- Ta<sub>2</sub>MoO<sub>6</sub> (space group No. 12): r2SCAN calculated electronic band gap 0.00 eV
- CuAuO<sub>2</sub> (space group No. 194): r²SCAN+D4 calculated electronic band gap 0.00 eV
- Y<sub>2</sub>InSn<sub>2</sub> (space group No. 127), (100) surface plane, 7.7 Å thick layer: r²SCAN+D3(BJ)-ATM calculated electronic band gap 0.00 eV
- BaRuIrGe2 (space group I-4m2), (100) surface, 12.8 Å film: HSE06 calculated electronic band gap 0.00 eV
- Mg4Y5Zn (space group P4/mmm): PBEsol calculated electronic band gap 0.00 eV
- Ti<sub>2</sub>NbCN<sub>2</sub> (space group No. 107), (110) surface plane, 8.6 Å thick layer: HSE06 calculated electronic band gap 0.00 eV
- MgHf<sub>4</sub>InN<sub>2</sub> (space group No. 187), (11-20) surface plane, 6.4 Å thick layer: HSE06 calculated electronic band gap 0.00 eV
- Ni8Ga2Sb, (001) film, about 11 Å thick (on the ordered crystal's own axes): HSE06 calculated electronic band gap 0.00 eV
- HfTaN2 (space group P-3m1), (10-10) surface, 5.2 Å film: r²SCAN+SOC calculated electronic band gap 0.00 eV
- Nb<sub>2</sub>RhAu<sub>2</sub> (space group No. 71): MS-PBEl calculated electronic band gap 0.00 eV
- CoPd2 (space group Immm), (001) surface, 12.1 Å film: PBEsol calculated electronic band gap 0.00 eV
- zirconium germanate (ZrGeO<sub>4</sub>) (space group No. 141): HSE06 (remark: doubtful: two programs disagree under PBEsol) calculated electronic band gap 6.42 eV
- MgHfBi (space group P4/nmm), (100) surface, 10.8 Å film: HISS+SOC calculated electronic band gap 0.00 eV
- Sc<sub>3</sub>RuAl<sub>3</sub>Sn<sub>2</sub> (space group No. 189): HSE06 calculated electronic band gap 0.00 eV
- hexalithium uranate (Li<sub>6</sub>UO<sub>6</sub>) (space group No. 166), (10-11) surface plane, 10.3 Å thick layer: HSE06 calculated electronic band gap 4.15 eV
- Cd<sub>4</sub>S<sub>3</sub>Te (space group No. 8): GW (G0W0 from HSE06) calculated electronic band gap 0.92 eV
- Cs₂AgIrCl₆(110) (space group Fm3̄m), 10.7 Å thin film: HSE06 calculated electronic band gap 1.60 eV
- CrGaSe<sub>3</sub> (space group No. 36), ultrathin sheet, 1 monolayer: HSE06 (remark: doubtful: the run may have ended in a false, metastable or unconverged electronic or spin state) calculated electronic band gap 1.27 eV
- CaZn<sub>2</sub>GaAl, film with its surfaces parallel to the (100) planes, thickness ≈ 10 Å, indexed as {100} in the underlying tetragonal cell: HSEsol calculated electronic band gap 0.00 eV
- CuAl<sub>6</sub> (space group No. 12): GAM calculated electronic band gap 0.00 eV
- CaYTeSe (space group No. 160), (11-20) surface plane, 8.4 Å thick layer: HSE06 calculated electronic band gap 0.00 eV
- Sc6AlN7 (space group C2/m), (100) surface, 9.8 Å film: HSE06 calculated electronic band gap 1.79 eV
- InAlS<sub>2</sub> (space group No. 5), (100) surface plane, 5.0 Å thick layer: HSE06 calculated electronic band gap 3.47 eV
- CaPb4S5 (space group Immm): HSE06 calculated electronic band gap 1.34 eV